formula; symmetry; functional; computed energy band gap [eV]
FeTiF6; P-1, #2; r2SCAN+U; 1.56
FeSb2O6; P42/mnm, #136; r²SCAN; 0.00